Simulation summary

We ran r2SCAN+SOC on holes in P4Sr3Zn2 (C2/m) (remark: The undoped crystal's own electrons and holes change the coefficient by 10 μV/K or more up to 10²⁰ per cm³ at 300 K, up to 10²⁰ at 600 K and up to 10²⁰ at 900 K, and the second set's often at heavier doping and lower temperature too. Those values, of which some even have their sign reversed, hang on the overlap, and on giving electrons and holes the same relaxation time. r2SCAN can close a real gap. HSE06 gives these bands a gap of 0.26 eV) and found that its Seebeck coefficient at 600 K (doping 1e+18 per cm³) is -3 μV/K, its Seebeck coefficient at 600 K (doping 1e+19 per cm³) is 1 μV/K, its Seebeck coefficient at 600 K (doping 1e+20 per cm³) is 41 μV/K and its Seebeck coefficient at 600 K (doping 1e+21 per cm³) is 26 μV/K. We ran HSE06+SOC on holes in BaSe2 (C2/c) and found that its Seebeck coefficient at 600 K (doping 1e+18 per cm³) is 715 μV/K, its Seebeck coefficient at 600 K (doping 1e+19 per cm³) is 517 μV/K, its Seebeck coefficient at 600 K (doping 1e+20 per cm³) is 319 μV/K and its Seebeck coefficient at 600 K (doping 1e+21 per cm³) is 128 μV/K. We ran HSE06+SOC on electrons in antifluorite Mg2Sn (Fm-3m) and found that its Seebeck coefficient at 600 K (doping 1e+18 per cm³) is -49 μV/K, its Seebeck coefficient at 600 K (doping 1e+19 per cm³) is -87 μV/K, its Seebeck coefficient at 600 K (doping 1e+20 per cm³) is -154 μV/K and its Seebeck coefficient at 600 K (doping 1e+21 per cm³) is -76 μV/K. We ran HSE06+SOC on conduction electrons in titanium disulfide (R-3m) and found that its Seebeck coefficient at 600 K (doping 1e+18 per cm³) is -507 μV/K, its Seebeck coefficient at 600 K (doping 1e+19 per cm³) is -491 μV/K, its Seebeck coefficient at 600 K (doping 1e+20 per cm³) is -298 μV/K and its Seebeck coefficient at 600 K (doping 1e+21 per cm³) is -129 μV/K. We ran r2SCAN+SOC on conduction electrons in ilmenite-type cadmium metastannate and found that its Seebeck coefficient at 600 K (doping 1e+18 per cm³) is -383 μV/K, its Seebeck coefficient at 600 K (doping 1e+19 per cm³) is -195 μV/K and its Seebeck coefficient at 600 K (doping 1e+20 per cm³) is -62 μV/K. When conduction electrons in La2OS2 (P21/c) is calculated with r2SCAN+SOC, the Seebeck coefficient at 600 K (doping 1e+18 per cm³) is -738 μV/K, the Seebeck coefficient at 600 K (doping 1e+19 per cm³) is -539 μV/K, the Seebeck coefficient at 600 K (doping 1e+20 per cm³) is -342 μV/K and the Seebeck coefficient at 600 K (doping 1e+21 per cm³) is -151 μV/K. When holes in As4BeMgSn2 (I-4) is calculated with HSE06+SOC, the Seebeck coefficient at 600 K (doping 1e+18 per cm³) is 558 μV/K, the Seebeck coefficient at 600 K (doping 1e+19 per cm³) is 363 μV/K, the Seebeck coefficient at 600 K (doping 1e+20 per cm³) is 189 μV/K and the Seebeck coefficient at 600 K (doping 1e+21 per cm³) is 78 μV/K. When holes in bismuth indate (Pnma) is calculated with r2SCAN+SOC, the Seebeck coefficient at 600 K (doping 1e+18 per cm³) is 783 μV/K, the Seebeck coefficient at 600 K (doping 1e+19 per cm³) is 584 μV/K, the Seebeck coefficient at 600 K (doping 1e+20 per cm³) is 387 μV/K and the Seebeck coefficient at 600 K (doping 1e+21 per cm³) is 196 μV/K. When conduction electrons in Ca2O5W (C2) is calculated with HSE06+SOC, the Seebeck coefficient at 600 K (doping 1e+18 per cm³) is -738 μV/K, the Seebeck coefficient at 600 K (doping 1e+19 per cm³) is -539 μV/K, the Seebeck coefficient at 600 K (doping 1e+20 per cm³) is -342 μV/K and the Seebeck coefficient at 600 K (doping 1e+21 per cm³) is -154 μV/K. We ran HSE06+SOC on conduction electrons in Ag2MgSe4Ti (I-4) and found that its Seebeck coefficient at 600 K (doping 1e+18 per cm³) is -699 μV/K, its Seebeck coefficient at 600 K (doping 1e+19 per cm³) is -500 μV/K, its Seebeck coefficient at 600 K (doping 1e+20 per cm³) is -304 μV/K and its Seebeck coefficient at 600 K (doping 1e+21 per cm³) is -121 μV/K. When holes in BaNi2P4 (Immm) is calculated with r2SCAN+SOC (remark: The undoped crystal's own electrons and holes change the coefficient by 10 μV/K or more up to 10²¹ per cm³ at 300 K, up to 10²¹ at 600 K and up to 10²¹ at 900 K, and the second set's often at heavier doping and lower temperature too. Those values hang on the overlap, and on giving electrons and holes the same relaxation time. r2SCAN can close a real gap. HSE06 gives these bands no gap), the Seebeck coefficient at 600 K (doping 1e+18 per cm³) is 12 μV/K, the Seebeck coefficient at 600 K (doping 1e+19 per cm³) is 12 μV/K, the Seebeck coefficient at 600 K (doping 1e+20 per cm³) is 12 μV/K and the Seebeck coefficient at 600 K (doping 1e+21 per cm³) is 13 μV/K. When conduction electrons in monoclinic silver carbonate is calculated with HSE06+SOC, the Seebeck coefficient at 600 K (doping 1e+18 per cm³) is -562 μV/K, the Seebeck coefficient at 600 K (doping 1e+19 per cm³) is -365 μV/K, the Seebeck coefficient at 600 K (doping 1e+20 per cm³) is -178 μV/K and the Seebeck coefficient at 600 K (doping 1e+21 per cm³) is -52 μV/K.